Simulation summary

When FeB-type YNi (Pnma) (no spin) is calculated with r²SCAN, the ΔEf is -0.39 eV atom⁻¹.